DFT results

Calculations on a (100)-oriented surface of YGeS (space group I4/mmm) (3.7 Å slab) with rev-vdW-DF2 (remark: doubtful: it includes the strain energy of another functional's geometry) yield a surface energy of 1.00 J/m².
With HSE, we obtain for a (10-10) film of Ca2Cu3 (about 11 Å thick, with Eu for the outermost Ca) a net magnetic moment of 0.99 μB per atom.
Calculations on SrMgGe (space group Pnma) with GGA-PBEsol yield a volume of 25.1 Å³ per atom.
With r²SCAN, we obtain for neutral V_As in BaNbNiAs2 (space group I-4m2) (25-site supercell) a density of states within about 0.4 eV of the Fermi level of 0.654 states/eV per atom.
Calculations on neutral v_O (next to 1 Ta and 2 V) in VTaO4 (space group I-4m2) (30-site supercell) with GGA-PBEsol yield a density of states within about 0.4 eV of the Fermi level of 0.429 states/eV per atom, a spin polarisation near the Fermi level of 75.49 %, a net spin moment of the cell of 11.29 μB and a largest spin moment on one atom of 1.675 μB.
With GGA-PBEsol, we obtain for the (110) surface of FeNi5 (space group P4/mmm) (10.4 Å film) a density of states within about 0.2 eV of the Fermi level of 1.298 states/eV per atom, a spin polarisation near the Fermi level of -75.76 % and a largest spin moment on one atom of 3.020 μB.
Calculations on a two-dimensional crystal of CoSBr (space group C2/m) (layer count 1) with HSE06+BSE yield a binding energy of the lowest direct exciton of 0.684 eV and an energy of the lowest bright exciton of 1.885 eV.
Calculations on neutral Ti_Zn in Ti6ZnAs2 (space group P31m) (54-site supercell) with GGA-PBEsol yield a density of states within about 0.4 eV of the Fermi level of 0.804 states/eV per atom.
Calculations on Sr4Zn4BiAs3F4 (space group I4mm) with GGA-PBEsol yield a calculated band gap of 0.42 eV.
With mTASK, we obtain for scandium orthotantalate (space group Pmn21) (remark: doubtful) a hole mass (harmonic mean over directions) of 4.599 m_e.
Calculations on Ba4Cu4Co2O4SeS3 (space group Amm2) with GGA-PBEsol yield a density of 6.446 g/cm³, a mean distance to the nearest neighbour of 2.300 Å, a lattice constant a of 5.475 Å, a lattice constant b of 5.475 Å, a lattice constant c of 19.95 Å and a mean distance from S to its 4 nearest neighbours of 2.355 Å.
With HSE, we obtain for a (100)-oriented surface of AuSn5Sb4 (space group I4/mmm) (6.4 Å slab) (remark: doubtful) a work function of 4.50 eV.
Calculations on disilicon dinitride oxide (space group Cmc21) with DSH yield a calculated widest gap near the Fermi level of 8.130 eV and a calculated gap between filled and empty levels of 8.130 eV.
With r²SCAN, we obtain for neutral V_Cr in Rb3CrH6 (space group Fm-3m) (40-site supercell) (remark: doubtful: the moment doesn't fit the electron count, so bands are partly filled on this k-mesh) a net spin moment of the cell of 9.25 μB and a largest spin moment on one atom of 2.153 μB.
Calculations on a (11-20)-oriented surface of IrCo4Ni3 (space group P3m1) (5.1 Å slab) with r²SCAN yield a work function of 4.55 eV.
Calculations on FrAt (space group Pm-3m) with LAK yield a hole mass (harmonic mean over directions) of 0.908 m_e.
Calculations on a (010)-oriented surface of In3Al2N3P2 (space group Cm) (7.2 Å slab) with optB88-vdW (remark: doubtful: it includes the strain energy of another functional's geometry) yield a surface energy of 1.01 J/m².
With r²SCAN, we obtain for neutral V_N (next to 3 Nb and 3 Ti) in TiNb3C2N2 (space group R3m) (32-atom supercell, referenced to the pure elements) a formation energy of 2.15 eV.
Calculations on a (100)-oriented surface of Rb2AgVSe4 (space group Fddd) (7.4 Å slab) with HSE yield a net magnetic moment of 0.10 μB per atom.
Calculations on Ti2TaNi2Al5 (space group P4/mbm) with r²SCAN yield a volume of 14.7 Å³ per atom.
With GGA-PBEsol, we obtain for ordered Mn5Ge1.5Si1.5 (space group P-62m) a density of states within about 0.4 eV of the Fermi level of 0.930 states/eV per atom, a spin polarisation near the Fermi level of 2.23 % and a largest spin moment on one atom of 2.759 μB.
Calculations on SnGe3Si3C (space group Pm) with r²SCAN yield a formation energy of 0.28 eV per atom.
With GGA-PBEsol, we obtain for Sb_Se in MgCd5S5Se (space group P3m1) (1 out of 4) (remark: doubtful: the moment doesn't fit the electron count, so bands are partly filled on this k-mesh) a calculated gap between filled and empty levels of 0.000 eV.
Calculations on Ge2Bi3SbTe8 (space group Pm) with rev-vdW-DF2 yield a calculated band gap of 0.44 eV.